DFT results

compound	symmetry	system	functional	remark	maximum zone-center phonon frequency (no LO-TO splitting) [1/cm]
WAu5	Cmmm, orthorhombic	-	HSE06	without LO-TO splitting	148
VCu3	Pm-3m	-	PBEsol	without LO-TO splitting	258
SrPbTeO6	P312, trigonal	+4.5% shear strain between [0001] and [11-20]	r2SCAN	without LO-TO splitting	677
Ge2SnS2Te	P3m1, trigonal	-	PET-MAD-S 1.6 (machine-learned potential)	without LO-TO splitting	263
YWO4	Cmmm, orthorhombic	-	PET-OMat-S (machine-learned potential)	without LO-TO splitting	776
Na3VH6	R-3	-	r2SCAN	doubtful: the run may have ended in a false, metastable or unconverged electronic or spin state; without LO-TO splitting	1671
Hf3Ru2Ni	P4/mmm	-	r2SCAN	without LO-TO splitting	201
KLiCu2Br4	I222, orthorhombic	+1% uniaxial strain along [010]	PBEsol	without LO-TO splitting	305